Simulation summary

crystal & symmetry & system & method & E_vac − E_VBM [eV] \\
\hline
GaHg2CuS4(010) & #8 & - & DFT (r2SCAN) & 5.13 \\
Cd3BeS4 & Pmn21 & (210) surface & r2SCAN+rVV10 & 6.27 \\
ordered CdTe0.25Se0.75(102) & #121 & - & r2SCAN+rVV10 & 5.82 \\
Sr2SnO4 & Cmce & (010) surface & r2SCAN+rVV10 & 4.38 \\
LaLiSe2(0001) & #166 & - & DFT (r2SCAN) & 5.20 \\
In5CuSe4S4(100) & #5 & - & DFT (r2SCAN) & 5.57 \\
calcite-type VBO3 & R-3c & (10-14) surface & DFT (r2SCAN) & 5.26 \\
Ag2Ba2Te3(10-1) & #12 & - & r2SCAN+rVV10 & 4.31 \\
BaO2(110) & #205 & - & DFT (r2SCAN) & 2.66 \\
Al2Te4O11(101) & #14 & - & DFT (r2SCAN) & 6.19 \\
Ca3IrO6 & R-3 & (01-12) surface & DFT (r2SCAN) & 4.30 \\
Pb2SeI2 & R-3m & (0001) surface & r2SCAN+rVV10 & 6.17 \\
NaAsS2(010) & #14 & - & r2SCAN+rVV10 & 5.52 \\
(H3O)2TiF6 & P321 & (10-10) surface & r2SCAN+rVV10 & 9.51 \\
ordered Mg0.8Cd0.2Se(11-20) & #156 & - & DFT (r2SCAN) & 6.20 \\
CdAl4As4S & R3m & (11-20) surface & DFT (r2SCAN) & 5.68 \\